crystal; symmetry; method; mean distance from the Sb site to its 6 nearest neighbours [Å]
TaSbO5; Pm; DFT-PBE; 1.998